Simulation summary

C2H7N3O2 (space group P-1) (+1.2% biaxial strain in the (010) plane) was studied in B3LYP, where its theoretical smallest direct gap equals 5.574 eV. rhombohedral ordered Hg₀.₂₅Mg₀.₇₅S (space group No. 160) was studied in PBEsol, where its elastic constant C13 equals 40.89 GPa, its elastic constant C33 equals 91.32 GPa, its elastic constant C44 equals 15.14 GPa, its Poisson's ratio (Hill average) equals 0.366, its longitudinal speed of sound in a polycrystal equals 4.765 km/s and its transverse speed of sound in a polycrystal equals 2.188 km/s. Within SevenNet-0 (machine-learned potential), orthorhombic FePd₃Ni₂ (space group No. 65) is found to have a shear modulus (Hill average) of 41.78 GPa, a Young's modulus (Hill average) of 114.9 GPa, a Poisson's ratio (Hill average) of 0.375, a longitudinal speed of sound in a polycrystal of 4.545 km/s, a transverse speed of sound in a polycrystal of 2.033 km/s and an elastic Debye temperature of 286.9 K. Within PET-OMat-S (machine-learned potential), Cu4NiAl5 (space group P4/mmm) (remark: without LO-TO splitting) is found to have a highest zone-center phonon frequency of 335 cm⁻¹. Within PBEsol+DMFT, monoclinic ordered Zr₀.₅Ti₀.₅Te₂ (space group No. 10) is found to have a largest lasting moment of a d shell in the paramagnet of 0.131 μB, a largest instantaneous moment of a d shell of 1.535 μB and a mass enhancement of the quasiparticles of 1.097. Within WC, MgZrIrAl (space group F-43m) (remark: without LO-TO splitting) is found to have a highest zone-center phonon frequency of 334 cm⁻¹. K2LiGaF6 (space group Fm-3m) (at 7.5 GPa) was studied in revPBE0, where its theoretical smallest direct gap equals 10.38 eV. AlCo3 (space group Pm-3m) was studied in r²SCAN, where its density of states within about 0.2 eV of the Fermi level equals 0.560 states/eV per atom, its mean Fermi velocity equals 3.205 10⁵ m/s, its spin polarisation near the Fermi level equals -36.86 % and its largest spin moment on one atom equals 1.589 μB. monoclinic ordered Al₀.₂₅In₀.₁₂₅Ga₀.₆₂₅As₀.₈₇₅Sb₀.₁₂₅ (space group No. 6) (+1% uniaxial strain along [001]) was studied in PBEsol, where its volume equals 24 Å³ per atom. Within PBEsol, hexagonal Ti₄PbSiN₂ (space group No. 187) is found to have a formation energy of -1.2 eV per atom. Within LDA, trigonal ordered Hg₀.₂₅Cd₀.₇₅S₀.₇₅Te₀.₂₅ (space group No. 156) (remark: doubtful: it includes the strain energy of another functional's geometry) is found to have a formation energy of -0.4 eV per atom. rhombohedral W₆Cu₇ (space group No. 166) (+3% uniaxial strain along [1-100]) was studied in optB88-vdW, where its density of states within about 0.4 eV of the Fermi level equals 0.695 states/eV per atom. GaAl3P3Sb (space group R3m) was studied in LDA (remark: without LO-TO splitting), where its highest zone-center phonon frequency equals 419 cm⁻¹. Within HSE06, rhombohedral EuCa₆ (space group No. 148) (-1.2% biaxial strain in the (0001) plane) is found to have a theoretical band gap of 0.0 eV. Within MACE-MPA-0 (machine-learned potential), BaCa2Sn (space group Cmcm) (+1.6% biaxial strain in the (001) plane) (remark: doubtful: it relaxed to a cell whose proportions differ from the given one's by over 8%) is found to have a volume of 41 Å³ per atom. Within r²SCAN, hexagonal In₂PbC (space group No. 194) is found to have a volume of 21 Å³ per atom. trigonal Nb₃SnS₅Se₃ (space group No. 156) (at 0.5 GPa) was studied in TASK, where its density of states within about 0.4 eV of the Fermi level equals 0.461 states/eV per atom. hexagonal CdScAu (space group No. 189) was studied in PET-OMat-S (machine-learned potential), where its lowest optical phonon at the zone centre (negative if imaginary) equals 60.02 cm⁻¹. TlNbF8 (space group Amm2) was studied in PBEsol, where its mean electronic relative permittivity equals 3.039, its long-wavelength refractive index (mean over directions) equals 1.743 and its lowest optical phonon at the zone centre (negative if imaginary) equals 22.22 cm⁻¹. C8H12Cl4N4O2V2 (space group P-1) was studied in PBEsol+SOC, where its largest spin moment on one atom equals 0.923 μB and its largest orbital moment on one atom, in size equals 0.010 μB. tetragonal La₂CrCu₃P₄ (space group No. 115) was studied in LDA+SOC, where its largest spin moment on one atom equals 3.167 μB and its largest orbital moment on one atom, in size equals 0.014 μB. Within LDA, trigonal Y₃As₂Bi (space group No. 164) (P3m1 order with 17% unlike pairs) is found to have a theoretical band gap of 0.0 eV. trigonal ScNbN₂ (space group No. 156) was studied in LDA, where its density of states within about 0.4 eV of the Fermi level equals 0.285 states/eV per atom. monoclinic ordered Cs₁.₅K₁.₅H₂F (space group No. 5) was studied in r²SCAN, where its formation energy equals -1.1 eV per atom. Within evGW@r2SCAN, monoclinic Rb₂SrSn₂S₄ (space group No. 12) (+2% biaxial strain in the (001) plane) is found to have a theoretical smallest direct gap of 2.181 eV. Within r²SCAN, monoclinic Cu₂CdSnS₃Se (space group No. 8) (Cm order with 50% unlike pairs) is found to have a density of states within about 0.4 eV of the Fermi level of 0.238 states/eV per atom and an energy relative to the Cm order with 67% unlike pairs of 80.65 meV/atom. triclinic Co₂NiIr₂Al₅ (space group No. 2) (C2/m order) was studied in PBEsol+DMFT, where its theoretical band gap equals 0.0 eV. Within HSE03, tetragonal Cd₂InVAs₄ (space group No. 82) (-0.75% biaxial strain in the (001) plane) is found to have a volume of 26 Å³ per atom. rhombohedral Sr₄O₃ (space group No. 166) (at 4 GPa) was studied in mBEEF, where its density of states within about 0.2 eV of the Fermi level equals 0.193 states/eV per atom. Within HSE06, rhombohedral H₄PbNCl₃ (space group No. 146) is found to have a theoretical band gap of 3.5 eV. C10H12P2O4 (space group P-1) (at 2 GPa) was studied in HSE06+D3, where its mean electron effective mass equals 1.29 electron masses. cubic Li₂AuSb (space group No. 216) (-0.75% uniaxial strain along [110]) was studied in LDA, where its density of states within about 0.2 eV of the Fermi level equals 0.087 states/eV per atom, its energy relative to the unstrained cell equals 0.139 meV/atom and its uniaxial stress, positive in tension equals -0.338 GPa.